Simulation summary

crystal	space group	system	method	conduction band minimum below the vacuum level [eV]
Ag2ZnAlF7	Imma	(110) surface, ending in half a plane of F over F and F, from the bulk band edges	HSE	4.20